Computed values

| crystal | symmetry | case | theory | remark | result |
|---|---|---|---|---|---|
| quartz (silica) | No. 154 | complex formed by S substituting for O and an O interstitial, charge +1, spin 1/2, about C1 symmetry, nucleus: O with 1 S at 1.57 Å and 1 Si at 1.69 Å, 1.57 Å from the atom with the most spin | DD-PBE0 on HSE06 geometries | - | isotropic ¹⁷O HFCC -30.3 MHz; anisotropic ¹⁷O hyperfine coupling constant b (A∥ = a + 2b) -38.0 MHz; ¹⁷O C_Q -8.62 MHz; atomic spin population (Voronoi partitioning) 0.200 electrons |
| monoclinic zirconia | No. 14 | Pt substituting for Zr, charge +1, spin 1/2, about C1 symmetry, nucleus: O with 1 Pt at 2.00 Å and 3 Zr at 2.18 to 2.34 Å, 3.93 Å from the atom with the most spin | HSE06 | - | isotropic ¹⁷O HFCC 1.67 MHz; anisotropic ¹⁷O hyperfine coupling constant b (A∥ = a + 2b) -4.91 MHz; ¹⁷O C_Q -6.20 MHz; asymmetry of the EFG tensor 0.21; atomic spin population (Voronoi partitioning) 0.016 electrons; site-projected net spin of p character (PAW sphere) 0.011 electrons |
| cubic diamond (carbon) | - | complex formed by B at a substitutional site and O at a substitutional site, charge 0, spin 1/2, about Cs symmetry, nucleus: O with 2 C at 1.48 Å and 1 B at 1.58 Å, part of the defect, 2.1 Å from the atom with the most spin | DD-PBE0 on HSE06 geometries | - | isotropic ¹⁷O HFCC -169 MHz; anisotropic ¹⁷O hyperfine coupling constant b (A∥ = a + 2b) -13.3 MHz; ¹⁷O C_Q 11.5 MHz; atomic spin population (Voronoi partitioning) 0.092 electrons |
| rutile titanium dioxide | - | Cr substituting for Ti, charge +1, spin 1/2, about C1 symmetry, nucleus: O with 1 Cr at 1.84 Å and 2 Ti at 2.00 to 2.07 Å, 1.84 Å from the atom with the most spin | DD-PBE0 on HSE06 geometries | - | isotropic ¹⁷O HFCC 3.29 MHz; anisotropic ¹⁷O hyperfine coupling constant b (A∥ = a + 2b) -8.34 MHz; ¹⁷O C_Q -3.02 MHz; atomic spin population (Voronoi partitioning) 0.001 electrons |
| c-indium oxide | - | Be substituting for In, charge 0, spin 1/2, on the In site with 6 O at a mean 2.19 Å, about C1 symmetry, nucleus: O with 3 In at 2.18 to 2.25 Å, with the most spin | DD-PBE0 on HSE06 geometries | a lower, rearranged state exists | isotropic ¹⁷O HFCC -48.5 MHz; anisotropic ¹⁷O hyperfine coupling constant b (A∥ = a + 2b) -126 MHz; ¹⁷O C_Q -12.9 MHz; atomic spin population (Voronoi partitioning) 0.855 electrons |
| beta-Ga2O3 | C2/m | F on O's site next to Zn on Ga's site, charge +1, spin 1/2, on the Ga site with 4 O at a mean 1.84 Å and the O site with 3 Ga at a mean 1.91 Å, about C1 symmetry, nucleus: O with 2 Ga at 1.90 to 2.03 Å and 1 Zn at 1.96 Å, with the most spin | DD-PBE0 on HSE06 geometries | - | isotropic ¹⁷O HFCC -71.9 MHz; anisotropic ¹⁷O hyperfine coupling constant b (A∥ = a + 2b) -109 MHz; ¹⁷O C_Q -9.20 MHz; atomic spin population (Voronoi partitioning) 0.692 electrons |
| monoclinic hafnium oxide | No. 14 | complex formed by Nb substituting for Hf and Zr substituting for Hf, charge -1, spin 1, about C1 symmetry, nucleus: O with 3 Hf at 2.13 to 2.21 Å and 1 Nb at 2.22 Å, 2.22 Å from the atom with the most spin | DD-PBE0 on HSE06 geometries | - | isotropic ¹⁷O HFCC 1.41 MHz; anisotropic ¹⁷O hyperfine coupling constant b (A∥ = a + 2b) -1.68 MHz; ¹⁷O C_Q -0.77 MHz; atomic spin population (Voronoi partitioning) 0.063 electrons |
| hafnon (hafnium silicate) | - | complex formed by Ti substituting for Hf and a H interstitial defect, charge 0, spin 1/2, about C1 symmetry, nucleus: O with 1 H at 0.98 Å, 1 Si at 1.69 Å, 1 Ti at 2.28 Å and 1 Hf at 2.44 Å, 2.28 Å from the atom with the most spin | DD-PBE0 on HSE06 geometries | - | isotropic ¹⁷O HFCC 2.96 MHz; anisotropic ¹⁷O hyperfine coupling constant b (A∥ = a + 2b) -0.58 MHz; ¹⁷O C_Q -6.01 MHz; atomic spin population (Voronoi partitioning) 0.006 electrons |
| theta-alumina | - | complex formed by F substituting for O and F substituting for O, charge +1, spin 1/2, on the O site with 3 Al at a mean 1.83 Å and the O site with 3 Al at a mean 1.79 Å, about C1 symmetry, nucleus: O with 4 Al at 1.79 to 2.00 Å, 3.27 Å from the atom with the most spin | HSE06 | this charge is never the stable one | isotropic ¹⁷O HFCC -47.5 MHz; anisotropic ¹⁷O hyperfine coupling constant b (A∥ = a + 2b) -5.32 MHz; ¹⁷O C_Q -1.04 MHz; asymmetry of the EFG tensor 0.43; atomic spin population (Voronoi partitioning) 0.042 electrons; PAW-sphere s spin population of the atom 0.005 electrons |
| rock-salt magnesium oxide | - | Ti substituting for Mg, charge +1, spin 1/2, about D4h symmetry, nucleus: O with 6 Mg at 2.08 to 2.11 Å, 4.7 Å from the atom with the most spin, mean of 8 alike | PBEsol on HSE06 geometries | - | isotropic ¹⁷O HFCC -0.78 MHz; anisotropic ¹⁷O hyperfine coupling constant b (A∥ = a + 2b) -0.19 MHz; ¹⁷O C_Q -0.04 MHz; atomic spin population (Voronoi partitioning) 0.001 electrons |
| wurtzite zinc oxide | No. 186 | complex formed by Ag substituting for Zn and N substituting for O, charge 0, spin 1, about C1 symmetry, nucleus: O with 3 Zn at 1.95 to 1.96 Å and 1 Ag at 2.15 Å, 3.57 Å from the atom with the most spin | HSE06 | the ground state is unsure | isotropic ¹⁷O HFCC -11.0 MHz; anisotropic ¹⁷O hyperfine coupling constant b (A∥ = a + 2b) -7.90 MHz; ¹⁷O C_Q -0.96 MHz; asymmetry of the EFG tensor 0.11; atomic spin population (Voronoi partitioning) 0.113 electrons; PAW-sphere s spin population of the atom 0.004 electrons |
| 4H-silicon carbide | - | complex formed by Al substituting for Si and O substituting for C, 4H polytype, charge 0, spin 1/2, on the hexagonal site of C and the quasi-cubic site of Si, about C1 symmetry, nucleus: O with 2 Si at 1.77 to 1.78 Å and 1 Al at 1.94 Å, part of the defect, 2.58 Å from the atom with the most spin | HSE06 | - | isotropic ¹⁷O HFCC -169 MHz; anisotropic ¹⁷O hyperfine coupling constant b (A∥ = a + 2b) -9.15 MHz; ¹⁷O C_Q 4.86 MHz; asymmetry of the EFG tensor 0.82; atomic spin population (Voronoi partitioning) 0.106 electrons; PAW-sphere s spin population of the atom 0.018 electrons |